{"compound": "AsGa4N3", "space_group": "Pm", "system": "neutral arsenic monovacancy (site 1 of 2), 32-atom supercell", "method": "hybrid DFT (HSE06)", "DOS within ~0.4 eV of EF [states/eV per atom]": 0.052}
{"compound": "AlCa2Ga", "space_group": "Cmcm", "method": "r2SCAN+SOC", "DOS within ~0.4 eV of EF [states/eV per atom]": 0.558}
{"compound": "CrMoW (100) surface", "space_group": "P4/nmm", "system": "film 9.1 angstroms in thickness", "method": "mBEEF", "work function [eV]": 3.97}
{"compound": "Pd8Te", "system": "(110) film, roughly 12 Å in thickness, outermost Pd sites occupied by Cu", "method": "HISS", "calculated band-gap energy [eV]": 0.00}
{"compound": "Fe6GeZn", "space_group": "P4/mmm", "method": "DFT (PBEsol)", "net spin moment [μB per atom]": 1.74}
{"compound": "orthorhombic barium silicide", "system": "iron on the silicon site (site 1 of 3), substitution level 1/32", "method": "EV93", "net spin magnetization integrated over the cell [μB]": 4.002, "maximum spin magnetic moment on a single atom [μB]": 2.903}
{"compound": "AgCu2Ni3Sn2", "space_group": "P-4m2", "system": "gold on the silver site, substitution level 1/4", "method": "SevenNet-l3i5 (machine-learned potential)", "ΔE_sub [eV]": -0.25}
{"compound": "F6NiSr2", "space_group": "P-3m1", "method": "DFT (PBEsol)", "remark": "doubtful", "electron effective mass m* [m_e]": 4.19}
{"compound": "Nb14MoIn", "space_group": "P4/mmm", "system": "V substituting for Nb (site 2 of 5), 1 in 28", "method": "hybrid DFT (HSE06)", "DOS within ~0.4 eV of EF [states/eV per atom]": 0.863}
{"compound": "La4ZrTi3Si4", "space_group": "I-42m", "method": "DFT (r2SCAN)", "calculated density [g/cm3]": 5.353, "average nearest-neighbor distance [Å]": 2.832, "cell length a [Å]": 5.947, "unit cell dimension c [Å]": 15.84, "average distance between Zr and its 8 nearest neighbours [Å]": 2.864, "average distance between Ti and its 8 nearest neighbours [Å]": 2.834}
{"compound": "zinc-blende CdTe", "space_group": "F-43m", "system": "Ta substituting for Cd, 1 in 16", "method": "hybrid DFT (HSE06)", "net spin magnetization integrated over the cell [μB]": 3, "maximum spin magnetic moment on a single atom [μB]": 1.321}
{"compound": "Mg3La3PdIn2", "space_group": "P-62m", "system": "(10-10) surface, 13.2 Å film", "method": "r2SCAN+SOC", "work function [eV]": 2.98}